DFT results

| Crystal | Symmetry | Case | Functional | Bi–neighbour distance averaged over the 9 closest atoms [Å] |
|---|---|---|---|---|
| orthorhombic Li2Mg2BiAs | Pmm2, #25 | SL with (m, n) = (3, 3) | PBEsol | 2.950 |